calcium tin fluoride (CaSnF6) (Fm-3m), external pressure of 4 GPa by DFT-PBEsol → static dielectric constant ε0 4.9